the Se + Cs system (two neutral atoms in free space) (collision: head-on, energy: CM frame, electronic state: lowest found) was studied in scalar-relativistic LDA (remark: not checked against measurements), where its turning-point distance for a collision energy of 1000 eV equals 0.681 angstrom and its turning-point distance for a collision energy of 3000 eV equals 0.4786 angstrom.